Computed values

## ZrHfCSb (P6₃mc, No. 186)
PET-OMat-S (machine-learned potential) results
lowest q = 0 optical phonon frequency ν_opt (minus sign if imaginary): 59.97 cm-1